Computed values

Q: What does LDA give for W substituting for Ti (site 4 of 5) in Ti5VC2N4 (Cm) (1 in 15) (remark: doubtful: it includes the strain energy of another functional's geometry)?
A: The substitutional energy is 3.5 eV.

Task: estimate the BEEF-vdW result for the Pd_Cu defect in intermetallic Co2AgCu (I4/mmm, no. 139) (1/9 substitution) (remark: doubtful: it includes the strain energy of another functional's geometry).
Answer: substitutional energy -0.2 eV

Q: What does r2SCAN give for the Pd_Sn defect in intermetallic IrSn2 (Fm-3m, no. 225) (1/16 substitution)?
A: The substitutional energy is 0.6 eV.

Q: What does HSE06 give for the Cl_P defect in SrGaP (strontium gallium phosphide) (Pnma, no. 62) (1/8 substitution) (remark: doubtful: it includes the strain energy of another functional's geometry)?
A: The substitutional energy is -0.4 eV.

Task: estimate the HSE06 result for Te substituting for Si in hexagonal diamond Si (P63/mmc) (1 in 72) (remark: doubtful: it includes the strain energy of another functional's geometry).
Answer: substitutional energy 2.1 eV

Q: What does r2SCAN give for the Ti_Ta defect in FO2Ta (Imma, no. 74) (1/8 substitution)?
A: The substitutional energy is 2.4 eV.

Q: What does HSE06 give for the In_Al defect in intermetallic Zn3Al (I4/mmm, no. 139) (1/8 substitution)?
A: The substitutional energy is 0.2 eV.

Task: estimate the PBEsol+D3 result for the P_S defect in Cu2HgS2Se2Sn (C2, no. 5) (1/8 substitution) (remark: doubtful: it includes the strain energy of another functional's geometry).
Answer: substitutional energy 1.1 eV

Task: estimate the r2SCAN result for the Zr_Cu defect (site 2 of 2) in kesterite Cu2Se4SnZn (I-4, no. 82) (1/10 substitution) (remark: doubtful).
Answer: substitutional energy -0.4 eV

Q: What does BEEF-vdW give for Mn substituting for Cu in CuSbTe (Pnma) (1 in 8) (remark: doubtful)?
A: The substitutional energy is 0.4 eV.

Q: What does r2SCAN give for the Ag_Hf defect (8-fold site) in Hf5Ge3 (hafnium germanide) (P63/mcm, no. 193) (1/20 substitution)?
A: The substitutional energy is 2.0 eV.

Q: What does OFR2 give for the Pb_Al defect (next to 2 Al and 6 Au) in intermetallic La2Au7Al3 (P2/m, no. 10) (1/6 substitution) (remark: doubtful: it includes the strain energy of another functional's geometry)?
A: The substitutional energy is 0.9 eV.

Task: estimate the HSE06 result for the Al_Pt defect in intermetallic Sr6RhPt (P-31c, no. 163) (1/4 substitution).
Answer: substitutional energy 2.5 eV

Q: What does PET-MAD-S 1.6 (machine-learned potential) give for the Ca_La defect in La6NbO12 (lanthanum niobium oxide) (R-3, no. 148) (1/12 substitution)?
A: The substitutional energy is 4.3 eV.

Q: What does SCAN+rVV10 give for the Sb_Sn defect in Cs2SnHgBr6 (cesium tin mercury bromide) (Fm-3m, no. 225) (1/4 substitution) (remark: doubtful: it includes the strain energy of another functional's geometry)?
A: The substitutional energy is 0.4 eV.

Q: What does r2SCAN give for Mg substituting for Mn (next to 4 Ge and 4 Mn) in inverse Heusler Mn2CoGe (F-43m) (1 in 16) (remark: doubtful: the run may have ended in a false, metastable or unconverged electronic or spin state)?
A: The substitutional energy is 0.1 eV.